crystal, theory, result
"ZIF (M = Be, 2-position = H, 4,5-positions = Br)", PBE-D3, bulk modulus B 22.1 GPa; largest included sphere diameter 7.39 Å
"ZIF (M = Zn, 2-position = Cl, 4,5-positions = H)", PBE-D3, bulk modulus B 8.96 GPa; refractive index (RI) 1.352; static dielectric constant (k value) 2.08